DFT results

| Formula | Space group | System | Theory | Remark | Result |
|---|---|---|---|---|---|
| unimolecular decomposition of SnH(SiH3)(g) to Sn(SiH3)(g) and H(g) | - | - | ωB97M-V//ωB97X-D3(BJ) | not checked against measurements | 0 K bond dissociation energy 2.56 eV |
| a-InGaZnO (In:Ga:Zn = 2:2:1) | - | O atom (bonded to 2 In and 1 Ga at 1.79 to 2.27 Å), quenched structure 4, no defects | r2SCAN | such values missed their lab check; a learned potential made the glass; the sign means little, as η is near 1 | NQCC C_Q for ¹⁷O -4.42 MHz; EFG asymmetry parameter η 1 |
| SrAuIn | Pnma | r2SCAN structure, axes b < a < c | r2SCAN | - | G/A (ballistic) across (111) 0.297 ×10¹⁵ S/m² |
| amorphous InGaZnO4 generated with a cooling rate of 3 K/ps | - | O atom (bonded to 2 In and 1 Ga; 3.78 Å from the defect) at interstitial H (charge -1; as H on metal; nearest metals Ga at 1.7 Å, Zn at 1.8 Å, Ga at 2.5 Å, In at 2.9 Å and In at 3.2 Å) | HSE06 on r2SCAN geometries | such values missed their lab check; a learned potential made the glass; usually not the lowest form at this charge | NQCC C_Q for ¹⁷O 5.60 MHz |
| gas-phase reaction W(OtBu)6 → W(OH)(OtBu)5 + Me2C=CH2 | - | - | PBE0-D3(BJ)//ωB97M-V | not checked against measurements | enthalpy of activation at 298 K (one step) 189.8 kJ/mol |
| wurtzite ZnO | - | point defect As_{Zn}, charge +2, spin 1/2, about C3v symmetry, nucleus: O with 4 Zn at 1.96 to 2.03 Å, 3.1 Å from the atom with the most spin | r2SCAN on HSE06 geometries | this charge is never the stable one | oxygen-17 quadrupole coupling constant (QCC) 0.42 MHz; local spin population from Voronoi analysis 0.016 electrons |
| TiN | Fm-3m | under uniaxial compression along [110], all other stress components relaxed | r2SCAN | past the first instability in r2SCAN | stiffness of the softest long-wavelength acoustic mode at 20% compressive strain 31.8 GPa; stiffness of the softest long-wavelength acoustic mode at 22% compressive strain -17.6 GPa |
| adsorbate-free Mo(110) | - | Cl atom (bonded to Si) of intact adsorbed Si(nPr)Cl3, coverage 0.89 × 10¹⁴ cm⁻² | r2SCAN ΔSCF on r2SCAN+rVV10 geometries | not checked against measurements; at best metastable, as a reacted form is lower | initial-state part of the Cl 2p3/2 shift (relative to Cl bonded to Si in gaseous Si(nPr)Cl3, after adding the adsorbate-free surface's work function) 1.16 eV |
| zinc-blende GaSb | F-43m | point defect Mg_{Ga}, q = -1, defect density 1×10²⁰ cm⁻³, without phonon-carrier scattering | HSE06 (partly with r2SCAN force constants) + T-matrix and Boltzmann transport | the same calculation in r2SCAN missed its lab check on dopants that give free carriers; the defect's scattering is probably a little low | phonon thermal conductivity at 300 K with defect-induced force-constant changes but no mass difference 24.5 W m⁻¹ K⁻¹ |
| beta-Si3N4 | P63/m | interstitial C, net spin 0 μB at charge +2 and 1 μB at charge +1 | HISS | such values missed their lab check | Eem^vert (e⁻ capture, initial q = +2) 3.63 eV; vertical photoionization energy for electron emission from charge state +1 6.44 eV; vertical luminescence energy for valence-band hole capture, initial defect charge +1 0.19 eV; vertical optical transition energy for hole ionization at q = +2 3.00 eV |
| gas-phase reaction InMeCl2 → InMeCl + Cl | - | - | PBE0-D3(BJ) | not checked against measurements | DH_298 (bond dissociation enthalpy) 379.2 kJ/mol; reaction entropy ΔSr (298 K, 1 bar) 141 J/(mol K) |
| exchange reaction Rh(CH2CHCH2)3(g) + AlH(CH3)2(g) → RhH(CH2CHCH2)2(g) + Al(CH2CHCH2)(CH3)2(g) | - | - | ωB97X-D3(BJ) | - | TS entropy at 298 K and 1 bar relative to separated reactants (singlet pathway, step 2 of 2) -172.7 J/(mol K); ZPE correction to the TS enthalpy relative to the isolated reactants (singlet surface, step 2 of 2) 4.2 kJ/mol |
| amorphous Ta2O5 | - | reaction Ta-O + HF → Ta-F + H-O of one molecule with one Ta-O bond, at one 1.89 Å bond picked for a low product, with the attacked Ta bonded to 6 O, and the leaving O to 2 Ta at an angle of 151° to the bond | r2SCAN+rVV10 | a learned potential made the glass | calculated Eg (Γ point, unreacted cell without the molecule) 3.66 eV |
| Hf–O bond-breaking step in the wet etching of HfO2 (modeled by the Hf(OH)3-OHf(OH)3 cluster) by aqueous HO2⁻ with retention of the etchant's O–O bond | - | 3 extra explicit H2O, [etchant] = 1 M, incoming ligand coordinates to the metal first | LC-ωPBE-D3(BJ)/SMD//B3LYP-D4 | this method missed its lab check; the change with temperature is unreliable; the metal has fewer neighbors than in many solids, so may react far more easily than its film; the metal may hold too few waters; ωB97M-V's barriers on metals are below measured ones; forms with a further bridge, which can be much lower, were left out | log10 of the reaction rate per bond in 1/s from the Eyring equation at 80 °C with 1 M etchant 3.6 |
| α-Al2O3 | - | substitutional Bi impurity at the Al site, in its lowest form at each charge | HSE06 | the supercell may bias an open shell's anisotropy; not checked against measurements | strain derivative of the defect formation energy, dE_f/dε, for biaxial tension in the (001) plane, q = +1, EF at the VBM -364 meV/%; slope of defect formation energy vs. tensile strain, uniaxial stress along [100], charge +1, Fermi level at the valence band edge -128 meV/% |
| EtCpH adsorbed on Ni/Si-terminated NiSi(010) (axes b < a < c) | - | EtCpH: 1-ethylcyclopentadiene | RPBE//rev-vdW-DF2 | the same calculation in rev-vdW-DF2 missed its lab check on binding energies | free energy of adsorption with harmonic vibrational contributions at 200 °C and 10 Pa 0.63 eV; free energy of adsorption with harmonic vibrational contributions at 300 °C and 10 Pa 0.94 eV; free energy of adsorption with harmonic vibrational contributions at 400 °C and 10 Pa 1.24 eV |
| wz-AlN:In (25 at.% of cations) with In in unbroken [0001] columns | - | unstrained single-domain Al36In12N48 supercell | r2SCAN+rVV10 | not checked against measurements | e33 1.39 C/m2; e31 -0.60 C/m2; e15 -0.36 C/m2; effective piezoelectric stress coefficient e31,f of a clamped film -1.02 C/m2 |
| wurtzite GaN doped with 33.3% Lu on the cation sites | - | (0001) film, 0% biaxial strain, one Ga32Lu16N48 SQS | r2SCAN+rVV10 | this method missed its lab check | high-frequency relative permittivity ε∞ perpendicular to c 5.82; high-frequency relative permittivity ε∞ along c 5.95 |
| amorphous hydrogenated carbon (a-C:H) containing 36 at.% hydrogen (C96H54 model) | - | one HF molecule | r2SCAN on r2SCAN+rVV10 geometries | not checked against measurements; the glass is a bond-switching model | ΔE_sol (free gas → lowest-energy site, negative if exothermic, median over 5 cells) -0.43 eV |
| the gas-phase reaction IrF3 → IrF2 + F | - | - | a collision-limit estimate on ωB97M(2)//PBE0-D3(BJ) | not checked against measurements | upper limit of log10 k∞ (k∞ in s⁻¹) at 200 °C -17.6; upper limit of log10 k∞ (k∞ in s⁻¹) at 300 °C -11.8; upper limit of log10 k∞ (k∞ in s⁻¹) at 400 °C -7.7 |
| the gas-phase dissociation ReO(NMe2) → ReO + NMe2 | - | - | ωB97M-V//ωB97X-D3(BJ) | not checked against measurements; a ground state's spin is unsure; lacks the spin-orbit correction | 0 K bond dissociation energy 3.87 eV |
| rutile TiO2 | P42/mnm | Ru on Ti's site | r2SCAN with HSE06 band edges | - | zero-phonon line (ZPL) for hole capture at q = 0 1.74 eV; reorganisation energy λ for hole capture by a centre of charge 0 0.82 eV; mean phonon energy ħω for hole capture at q = 0 73 meV; S (Huang–Rhys, lower bound) for h⁺ capture at q = 0 11.2; classical NMP hole-capture barrier (initial charge state 0) 0.26 eV; spectral width of the emission at T = 300 K (h⁺ capture, initial q = 0) 0.61 eV |
| F-terminated Si(100)-(2×1) (one F per dimer atom) | - | C atom (in C2H5; bonded to 2 H and C, and to Si of the surface) of reacted GaEt3 (split into C4H10FGa (with F from the slab, with no bond to the surface) and C2H5 (on Si)), coverage 0.85 × 10¹⁴ cm⁻² | r2SCAN on r2SCAN+rVV10 geometries | other products may be lower | Bader effective charge of carbon in the ground state -0.68 e; final-state partial charge on C from Bader analysis, including the charge of the core hole -1.39 e; adsorbate Bader electron gain in the core-hole state (overstates charge transfer) 0.30 |
| Nb | Im-3m | diffusion of Nb-site Si via Nb vacancies, path: the lowest for long-range travel | PBEsol | an unconfirmed saddle | migration energy 0.83 eV |